{"formula": "orthorhombic Cu1 La4 Li1 O8", "sg": "Cmmm", "xc": "DFT-r2SCAN", "static dielectric constant ε0": 40.6}
{"formula": "orthorhombic lanthanum aluminate (LaAlO3)", "sg": "Cmcm", "xc": "DFT-r2SCAN", "static dielectric constant ε0": 13.6, "measured": "LaAlO3 (R-3c): static permittivity = 24.1 (single crystal, K11 and K33 about equal, at 145 GHz)"}
{"formula": "triclinic In2 Se3 Te1 Zn1", "sg": "P1", "xc": "r²SCAN and r²SCAN+rVV10", "static dielectric constant ε0": 10.7}
{"formula": "gamma-tellurium dioxide", "sg": "P2_12_12_1", "xc": "DFT-r2SCAN", "static dielectric constant ε0": 15.2, "measured": "TeO2 (P41212): static permittivity = 23.44 (single crystal)"}
{"formula": "tetragonal Al5 Au1 Te8", "sg": "P-42m", "xc": "r²SCAN and r²SCAN+rVV10", "static dielectric constant ε0": 10.5}